Computed values

DFT (r2SCAN) gives GaIn3P3Sb in Cm a formation energy of -0.26 eV/atom.
DFT (LDA) predicts that ZnHfN2 in P3m1 has a formation energy of -1.32 eV/atom.
DFT (r2SCAN) predicts that Ni3PtAl8 in Pm-3m has a formation energy of -0.57 eV/atom.
DFT (r2SCAN) predicts that ordered Ba1.5Sr0.5AuO2I in Cm has a formation energy of -2.13 eV/atom.
SevenNet-0 (machine-learned potential) predicts that TiV2Sn in Ama2 has a formation energy of -0.18 eV/atom.
Measurements on KO3 (I4/mcm) find a formation enthalpy of -260.2 kJ/mol (298 K). hybrid DFT (HSE06) gives KO3 in P21 a formation energy of -0.37 eV/atom.
DFT (r2SCAN) predicts that BiSbS2O2 in Cmcm has a formation energy of -0.81 eV/atom.
PET-OMat-S (machine-learned potential) gives CsCuCdTe2 in Cmme a formation energy of -0.54 eV/atom.
PET-OMAD-S+D3(BJ) (machine-learned potential) predicts that Sb2SnSe5 in P1 has a formation energy of -0.11 eV/atom.
rMS-RPBEl predicts that YZn2GaAl in Imm2 (remark: doubtful: it includes the strain energy of another functional's geometry) has a formation energy of -0.47 eV/atom.
DFT (PBEsol) gives sodium cadmium phosphate in I-4 a formation energy of -2.02 eV/atom.
DFT (PBEsol) predicts that ordered Rb0.75K0.25CuO in Imm2 has a formation energy of -0.95 eV/atom.
SCAN+rVV10 predicts that CaAsN in P21/m has a formation energy of -0.85 eV/atom.
AM05 predicts that HfNiTi2Si4 in Pm (remark: doubtful: it relaxed to a cell whose proportions differ from the given one's by over 8%) has a formation energy of -0.62 eV/atom.
optB88-vdW gives ScNbP2 in R3m a formation energy of -1.24 eV/atom.
vdW-DF2 predicts that FeC2N2SeS in Cm (remark: not the ground state; doubtful: the cell isn't fully relaxed) has a formation energy of 0.06 eV/atom.